Compound	Symmetry	Functional	Result
C8H26Br6O4S4Te	P-1	r²SCAN+rVV10	mean atoms-in-molecules (AIM) basin volume for C 11.1 Å^3; mean atoms-in-molecules (AIM) basin volume for H 5.7 Å^3; mean atoms-in-molecules (AIM) basin volume for O 17.9 Å^3; mean atoms-in-molecules (AIM) basin volume for Te 19.5 Å^3; mean atoms-in-molecules (AIM) basin volume for S 16.8 Å^3; mean atoms-in-molecules (AIM) basin volume for Br 37.6 Å^3
Ho8Rh5C12	C2/m, #12	r2SCAN	mean atoms-in-molecules (AIM) basin volume for Ho 14.5 Å^3; mean atoms-in-molecules (AIM) basin volume for Rh 19.9 Å^3; mean atoms-in-molecules (AIM) basin volume for C 11.8 Å^3
C10H7Br3N2O	P-1, #2	r²SCAN+rVV10	mean atoms-in-molecules (AIM) basin volume for C 9.3 Å^3; mean atoms-in-molecules (AIM) basin volume for H 5.8 Å^3; mean atoms-in-molecules (AIM) basin volume for O 16.0 Å^3; mean atoms-in-molecules (AIM) basin volume for N 12.6 Å^3; mean atoms-in-molecules (AIM) basin volume for Br 35.2 Å^3
C20H28CuN10O8	P-1	r²SCAN+rVV10	mean atoms-in-molecules (AIM) basin volume for Cu 9.9 Å^3; mean atoms-in-molecules (AIM) basin volume for C 9.0 Å^3; mean atoms-in-molecules (AIM) basin volume for O 15.2 Å^3; mean atoms-in-molecules (AIM) basin volume for N 10.5 Å^3; mean atoms-in-molecules (AIM) basin volume for H 6.0 Å^3
Mg2CdSeS2	Cmc21, #36	r²SCAN+rVV10	mean atoms-in-molecules (AIM) basin volume for Mg 6.4 Å^3; mean atoms-in-molecules (AIM) basin volume for Cd 20.8 Å^3; mean atoms-in-molecules (AIM) basin volume for Se 38.6 Å^3; mean atoms-in-molecules (AIM) basin volume for S 37.0 Å^3
Y3Ag4ScS8	R-3m, #166	r²SCAN+rVV10	mean atoms-in-molecules (AIM) basin volume for Ag 18.5 Å^3; mean atoms-in-molecules (AIM) basin volume for Y 14.1 Å^3; mean atoms-in-molecules (AIM) basin volume for Sc 10.5 Å^3; mean atoms-in-molecules (AIM) basin volume for S 25.4 Å^3
Ti5NbRu6	Immm, #71	r2SCAN	mean atoms-in-molecules (AIM) basin volume for Ti 9.2 Å^3; mean atoms-in-molecules (AIM) basin volume for Nb 12.8 Å^3; mean atoms-in-molecules (AIM) basin volume for Ru 19.5 Å^3
CaRh2B2	Fddd, #70	r2SCAN	mean atoms-in-molecules (AIM) basin volume for Ca 13.2 Å^3; mean atoms-in-molecules (AIM) basin volume for Rh 19.0 Å^3; mean atoms-in-molecules (AIM) basin volume for B 10.3 Å^3
Y2Zn2Al3	Cmcm, #63	r2SCAN	mean atoms-in-molecules (AIM) basin volume for Y 17.1 Å^3; mean atoms-in-molecules (AIM) basin volume for Zn 22.0 Å^3; mean atoms-in-molecules (AIM) basin volume for Al 19.4 Å^3
MgZn7O8	P3m1, #156	r2SCAN	mean atoms-in-molecules (AIM) basin volume for Mg 5.0 Å^3; mean atoms-in-molecules (AIM) basin volume for Zn 10.6 Å^3; mean atoms-in-molecules (AIM) basin volume for O 13.7 Å^3
Y3Ga8Al3	Immm, #71	r2SCAN	mean atoms-in-molecules (AIM) basin volume for Y 16.5 Å^3; mean atoms-in-molecules (AIM) basin volume for Ga 20.9 Å^3; mean atoms-in-molecules (AIM) basin volume for Al 15.0 Å^3
C12H16N2O5	P-1, #2	r²SCAN+rVV10	mean atoms-in-molecules (AIM) basin volume for C 8.1 Å^3; mean atoms-in-molecules (AIM) basin volume for H 5.2 Å^3; mean atoms-in-molecules (AIM) basin volume for O 16.9 Å^3; mean atoms-in-molecules (AIM) basin volume for N 15.2 Å^3
Si	P21/m	r2SCAN	mean atoms-in-molecules (AIM) basin volume for Si 20.6 Å^3
CdZn3O4	P3m1, #156	r2SCAN	mean atoms-in-molecules (AIM) basin volume for Cd 16.1 Å^3; mean atoms-in-molecules (AIM) basin volume for Zn 10.8 Å^3; mean atoms-in-molecules (AIM) basin volume for O 13.5 Å^3
ScGaSi	Cmcm, #63	r2SCAN	mean atoms-in-molecules (AIM) basin volume for Sc 11.1 Å^3; mean atoms-in-molecules (AIM) basin volume for Ga 19.7 Å^3; mean atoms-in-molecules (AIM) basin volume for Si 21.6 Å^3
La7Zn3N2	Cmmm	r2SCAN	mean atoms-in-molecules (AIM) basin volume for La 25.9 Å^3; mean atoms-in-molecules (AIM) basin volume for Zn 33.8 Å^3; mean atoms-in-molecules (AIM) basin volume for N 14.3 Å^3
Na3In3GeI8	R-3m, #166	r²SCAN+rVV10	mean atoms-in-molecules (AIM) basin volume for Na 10.1 Å^3; mean atoms-in-molecules (AIM) basin volume for In 32.5 Å^3; mean atoms-in-molecules (AIM) basin volume for Ge 20.1 Å^3; mean atoms-in-molecules (AIM) basin volume for I 51.3 Å^3
SrNi2Si3	Cmcm, #63	r2SCAN	mean atoms-in-molecules (AIM) basin volume for Sr 17.3 Å^3; mean atoms-in-molecules (AIM) basin volume for Ni 13.0 Å^3; mean atoms-in-molecules (AIM) basin volume for Si 16.1 Å^3
Ag7Te	Fm-3m, #225	r2SCAN	mean atoms-in-molecules (AIM) basin volume for Ag 18.1 Å^3; mean atoms-in-molecules (AIM) basin volume for Te 23.1 Å^3
LiPbCeSe3	P21/m, #11	r²SCAN+rVV10	mean atoms-in-molecules (AIM) basin volume for Li 3.5 Å^3; mean atoms-in-molecules (AIM) basin volume for Pb 25.7 Å^3; mean atoms-in-molecules (AIM) basin volume for Ce 21.7 Å^3; mean atoms-in-molecules (AIM) basin volume for Se 35.6 Å^3
C13H18Cl2FeN4O	P1, #1	r²SCAN+rVV10	mean atoms-in-molecules (AIM) basin volume for N 14.4 Å^3; mean atoms-in-molecules (AIM) basin volume for H 5.9 Å^3; mean atoms-in-molecules (AIM) basin volume for Fe 10.0 Å^3; mean atoms-in-molecules (AIM) basin volume for C 9.3 Å^3; mean atoms-in-molecules (AIM) basin volume for O 15.9 Å^3; mean atoms-in-molecules (AIM) basin volume for Cl 33.1 Å^3
Fr2NaSbBr6	Fm-3m, #225	r²SCAN+rVV10	mean atoms-in-molecules (AIM) basin volume for Fr 44.8 Å^3; mean atoms-in-molecules (AIM) basin volume for Na 9.0 Å^3; mean atoms-in-molecules (AIM) basin volume for Sb 19.6 Å^3; mean atoms-in-molecules (AIM) basin volume for Br 40.2 Å^3
Mg3Pd5Ag	P63/mcm, #193	r2SCAN	mean atoms-in-molecules (AIM) basin volume for Mg 5.5 Å^3; mean atoms-in-molecules (AIM) basin volume for Pd 21.4 Å^3; mean atoms-in-molecules (AIM) basin volume for Ag 18.1 Å^3
AmSi2O2N2	P1, #1	r2SCAN	mean atoms-in-molecules (AIM) basin volume for Am 22.1 Å^3; mean atoms-in-molecules (AIM) basin volume for Si 3.0 Å^3; mean atoms-in-molecules (AIM) basin volume for O 15.3 Å^3; mean atoms-in-molecules (AIM) basin volume for N 16.0 Å^3